Simulation summary

Compound  Symmetry  Method  Enthalpy of formation [eV per atom]
VSn4Se10  C2/m  rVV10  -0.33